ωB97X-D3(BJ) run on gaseous CFBr3⁻, doublet, anion of: tribromofluoromethane finished: interatomic distance d(C-F) = 1.340 Å, shortest centre–ligand C–Br bond distance = 1.960 Å, center-to-ligand d_max(C–Br) = 2.574 Å, smallest Br–C–Br valence angle = 110 degrees, max. bond angle Br-C-Br = 114 degrees, smallest Br–C–F bond angle = 104 degrees
DLPNO-CCSD(T)/CBS//B3LYP-D4 plus ωB97M-V/SMD solvation run on reaction of the F⁻ anion with the silicon nitride model compound Si(OH)3-NH2 to break the Si–N bond under aqueous conditions, 4 further explicit waters, etchant at 1 mol/L, associative path (remark: this method missed its lab check; the change with temperature is unreliable; ωB97M-V's Si-N barriers are far below those from measured etch rates) finished: base-10 logarithm of the per-bond Eyring rate in s⁻¹ at 80 °C and an etchant concentration of 1 mol L⁻¹ = 4.7
rev-vdW-DF2 run on Cl adatom on free-standing phosphorene finished: q at E_F = E_VBM + E_g/2 = 0.00 e
r2SCAN+rVV10 run on a 5-layer stack of BN in Ab Ca Bc Cb Ba stacking, sites lettered from the bottom, anions in capitals (remark: not checked against measurements) finished: difference in mean electrostatic potential at the atomic sites (layer 5 minus layer 4, counted from the bottom) = 91.1 mV, electron transfer into layer 5 from the underlying layer 4 = -2.97 ×10¹² cm⁻²
r2SCAN run on L12 scandium trialuminide, Be atom occupying an Al lattice site (remark: not checked against measurements) finished: lowest principal elastic dipole moment (positive sign: defect expands the lattice) = -3.2 eV, second-largest principal component of the elastic dipole tensor (positive if the defect expands the lattice) = -3.2 eV, largest principal value of the elastic dipole tensor (positive for lattice expansion) = -3.0 eV
PW6B95-D3(BJ)//ωB97X-D3(BJ) run on the gas-phase ligand exchange AlH(CH3)2 + SiH2I2 → Al(CH3)2I + SiH3I (remark: not checked against measurements) finished: ΔH‡ (298 K, singlet path, vs. separated reactants) = -15.6 kJ/mol
CCSD(T)//ωB97X-D3(BJ) run on MoO2⁻ + O dissociation channel of electron attachment to an isolated MoO3 molecule (remark: not checked against measurements; a large triples correction) finished: thermochemical threshold at 0 K = 3.91 eV
HSE06+rVV10 on r2SCAN+rVV10 geometries run on single Sn atom on freestanding graphene with a four-atom vacancy (one C atom and its three neighbours missing) (remark: the same calculation in r2SCAN+rVV10 missed its lab check; a lower path may be missing) finished: transition-state energy for penetration relative to the free atom = -0.98 eV, saddle-point energy for permeation through the sheet, relative to an adatom on the pristine sheet = -0.52 eV
harmonic transition-state theory on RPBE//rev-vdW-DF2 run on CH* → C* + H* on Ir(211) finished: base-10 logarithm of the forward reaction rate constant in s⁻¹ at 200 °C = 3.9, base-10 logarithm of the forward reaction rate constant in s⁻¹ at 300 °C = 5.5, base-10 logarithm of the forward reaction rate constant in s⁻¹ at 400 °C = 6.7, log10 of the reverse rate constant in s⁻¹ at 300 °C, per site at unit coverages = 5.7
r2SCAN run on InGaZnO4 (amorphous), O atom (bonded to 2 In and 2 Zn; 3.35 Å from the defect) at an O vacancy holding one H (charge +1; as H on metal; the missing O was bonded to 1 In, 1 Ga and 1 Zn; nearest metals Ga at 1.8 Å, Zn at 2.1 Å, In at 2.4 Å, Zn at 3.0 Å and Ga at 3.5 Å) (remark: such values missed their lab check; a learned potential made the glass; includes a lasting rearrangement of the glass) finished: ¹⁷O quadrupole coupling C_Q (eQV_zz/h) = 2.03 MHz, quadrupolar asymmetry = 0.53
HSE06 run on rhombohedral lithium metaniobate [R3c, no. 161], W atom occupying a Nb lattice site (remark: this charge state isn't settled) finished: minimum W–O interatomic distance in charge state -2 = 1.93 Å, Δr(W) from the lattice site, q = -2 = 0.14 Å
optB88-vdW//rev-vdW-DF2 run on the reaction Cu(CH3CH(CH2)CH3)* + H* → Cu* + CH3CH(CH3)CH3* on Al-terminated θ-CuAl2(001) (remark: the same calculation in rev-vdW-DF2 missed its lab check; a lower minimum lies just before the saddle) finished: activation barrier from reactants adsorbed at infinite separation = 0.80 eV
r2SCAN+rVV10 run on MoS2 [P63/mmc], 2H polytype, in tension along [2-1-10], other stresses relaxed finished: transverse strain ε_⊥ orthogonal to [0001] and the load under an applied tensile strain of 15% = -5.2 %
r2SCAN on r2SCAN+rVV10 geometries run on substrate-free ZrO2 film 6 cation layers thick, cut parallel to the (001) plane of the monoclinic P21/c crystal, with 2 HF taken up on each face per 27 Å² cell (remark: not checked against measurements) finished: E_surf (mean of both faces, relative to the crystal and free HF at 0 K) = -0.76 J/m^2, energy measured from the monoclinic (P21/c) bulk and a reservoir of free HF at 0 K = -211.3 meV per cation, ΔE_ads per HF vs. the bare slab (exothermic if negative) = -1.958 eV
ωB97M-V//r2SCAN+rVV10 run on 4H-polytype SiC, (000-1) surface with bilayer steps, remaining dangling bonds terminated by H, reaction Cl* + H* → HCl(g) (recombinative desorption) at two neighbouring atoms of a step's edge (Si-Cl and Si-H), 2.62 nm² cell (remark: not checked against measurements) finished: reaction energy including product desorption = 4.63 eV
PBE0-D3(BJ)/SMD//B3LYP-D4 run on the aqueous cleavage of the Si-Si bond of Si(SiH3)(OH)F-SiH3 (a cluster model of silicon) by HF, 3 further explicit waters, etchant at 1 mol/L, associative path (remark: this method missed its lab check; in ωB97M-V/SMD it lies below a neighboring minimum, so is no barrier from that side) finished: ΔG‡ for H transfer via TS3 measured from the separated reactants at 25 °C = 56.9 kJ/mol
r2SCAN+rVV10//rev-vdW-DF2 run on elementary step CH2CNCH2* → CH2CN* + CH2* on Si-terminated IrSi(011) (b < a < c setting) (remark: not checked against measurements) finished: reaction energy for separately adsorbed reactants and products = -0.55 eV
RPBE at r2SCAN's lattice run on quartz (silicon(IV) oxide) [P3_221, no. 154], complex formed by a C atom occupying a Si lattice site and the H interstitial, charge -1, C1 symmetry, local vibrational mode: the highest of 6, mainly a stretch of C-H finished: harmonic frequency = 2930 cm⁻¹
ωB97M-V//ωB97X-D3(BJ) run on gaseous C2H, name: ethynyl radical finished: C 2p AO contribution to the excess-electron MO (optimized anion) = 59 %, C 2s AO contribution to the excess-electron MO (optimized anion) = 34 %, fraction of the relaxed anion's excess-electron orbital outside the occupied free-atom shells = 5 %, r_rms of the extra electron's orbital in the relaxed anion = 1.2 Å
DD-PBE0 run on chlorine substituting for oxygen in amorphous indium gallium zinc oxide (In:Ga:Zn = 5:1:3), mean over sites (remark: a learned potential made the glass; not checked against measurements; the sites that gave a value needn't be typical) finished: V_O filling energy per ½Cl2 (charge 0 vacant, +1 occupied, ε_F at the CBM, negative if energy is released) = -1.11 eV, V_O filling energy per ½Cl2 (charge +2 vacant, +1 occupied, ε_F at the CBM, negative if energy is released) = -1.27 eV
HSE06-D3(BJ)//r2SCAN+rVV10 run on a-HfO2 (6.7 OH/nm²), reaction O-[C6H11]* + HfCp(NMe2)3 → O-Hf(C5H5)(NMe2)2* + [C6H11]NMe2 (HfCp(NMe2)3 = (cyclopentadienyl)tris(dimethylamido)hafnium) at a full inhibitor layer of 3-hexyne (bound by hexyne + H* → C6H11*; 2.5 per nm²), less one molecule per cell,, 1.19 nm² cell (remark: not checked against measurements; one patch of a glass that a learned potential made) finished: reaction energy from the separated reactants to the adsorbed products = -1.93 eV, E(separated products) − E(separated reactants) = -1.24 eV
r2SCAN+rVV10 run on clean Ru(0001) surface, reaction [C2H3O2]* + AlMe2(OiPr) → Me* + [C2H3O2]AlMe(OiPr)* (AlMe2(OiPr) = isopropoxodimethylaluminium) at a full inhibitor layer of acetic acid (bound by AcOH → C2H3O2* + ½ H2; 7.6 per nm²), 1.57 nm² cell (remark: not checked against measurements) finished: ΔE‡ relative to the separated reactants = 0.59 eV, activation barrier relative to the adsorbed state = 1.68 eV, reaction energy from the separated reactants to the adsorbed products = -0.84 eV
PBEsol on r2SCAN+rVV10 geometries run on Mo_Nb defect at the (11-20) 180° domain wall in R3c LiNbO3, the Y wall, charge +1, defect at (0.5, 0.5, 0.5) of the non-polar parent's rhombohedral cell, one defect per 82 Å² of wall (remark: not checked against measurements; uncorrected for its images' field, which can attract the wall) finished: energy barrier for the domain wall to step through the defect in the easier direction = 0.167 eV, domain-wall step barrier through the defect, harder direction = 0.168 eV, highest overall energy barrier for domain-wall motion past the defect in the easier direction = 0.269 eV, overall energy barrier for the domain wall to pass the defect, harder direction = 0.271 eV
harmonic transition-state theory on optB88-vdW//rev-vdW-DF2 run on reaction PF* → F* + P* on Mo/N-terminated β-Mo2N(001) (remark: the same calculation in rev-vdW-DF2 missed its lab check on barriers; the saddle is mainly another motion than the bond's breaking) finished: base-10 logarithm of the forward reaction rate constant in s⁻¹ at 200 °C = 8.3, base-10 logarithm of the forward reaction rate constant in s⁻¹ at 300 °C = 9.0, base-10 logarithm of the forward reaction rate constant in s⁻¹ at 400 °C = 9.5, log10 of the reverse rate constant in s⁻¹ at 300 °C, per site at unit coverages = -1.8
r2SCAN+rVV10 run on a-TiO2 (4.1 OH/nm²), reaction Hf(MeCp)2Me(OMe) → Hf(MeCp)2(OMe)* + Me* (Hf(MeCp)2Me(OMe) = methoxo(methyl)bis(methylcyclopentadienyl)hafnium), 1.46 nm² cell (remark: one patch of a glass that a learned potential made; the saddle covers only part of the step) finished: Hf–O separation at the saddle point for the bond that forms = 2.61 Å, C–Ti separation at the saddle point for the bond that forms = 2.73 Å, d_TS(Hf–C) of the bond cleaved in the reaction = 2.33 Å, lower bound on the imaginary frequency of the transition state = 50 cm⁻¹
LAK run on α-zirconium, r2SCAN structure finished: product of bulk resistivity and electron mean free path for current along a, with constant mean free path = 16.6 ×10⁻¹⁶ Ω m², ρ₀λ product along c (constant mean free path approximation) = 12.5 ×10⁻¹⁶ Ω m², ρλ product (constant mean free path, from the direction-averaged conductivity) = 15.0 ×10⁻¹⁶ Ω m²
r2SCAN run on Al replacing Ti at the (011) twin boundary of C54-type TiSi2, 3.53 solute atoms per nm², with a the shortest axis and c the longest finished: minimum Al-Si distance = 2.68 Å, minimum Al-Ti distance = 3.08 Å, QTAIM (Bader) atomic charge of the Al solute = 1.74 e, segregation-induced normal expansion of the grain boundary, relative to the undecorated boundary = 0.01 Å
r2SCAN+rVV10 run on Nd-substituted wurtzite AlN (8.33% cation-site substitution), stress-free, one quasi-random Al44Nd4N48 cell finished: average Z*_Born(Al) for directions perpendicular to c = 2.57 e, average Born effective charge of Al along the c axis = 2.72 e, average Z*_Born(Nd) for directions perpendicular to c = 3.43 e, average Born effective charge of Nd along the c axis = 3.53 e, average Z*_Born(N) for directions perpendicular to c = -2.64 e, average Born effective charge of N along the c axis = -2.78 e
HSE06 run on monoclinic (P21/c) ZrO2 with Y on 12.5% of the cation sites and W on 6.25% of the cation sites, stress-free, one quasi-random Zr26Y4W2O64 cell (remark: not checked against measurements) finished: mean optical dielectric constant = 4.50
PBEsol run on GaN (wurtzite), Mg content 16.7% and Si content 16.7% of cation sites, stress-free, one quasi-random Ga32Mg8Si8N48 cell (remark: not checked against measurements) finished: static dielectric constant in the c-plane, strain-clamped = 10.07, ε_33^S (static) = 11.14
rev-vdW-DF2 on r2SCAN+rVV10 geometries run on amorphous carbon-doped silicon oxide (SiCOH) with a methyl/Si molar ratio of one third (represented by Si30C10O55H30), one Ne atom, at one cell's bottleneck, in a ring of 9 Si and 9 O atoms, centred 2.15 Å from the nearest atom of the undisturbed glass, closest contact Ne to H 2.27 Å (remark: not checked against measurements; the glass is a bond-switching model) finished: percolation barrier for permeation through the glass, measured from the free gas = 0.16 eV, activation energy for diffusion, from the most stable site to the top of the easiest path through the glass = 0.25 eV
PBEsol run on wurtzite AlN with B on 4.17% of the cation sites, (0001) film at -3% biaxial strain, one quasi-random Al46B2N48 cell (remark: not checked against measurements) finished: v_L along c at constant D = 11.61 km s⁻¹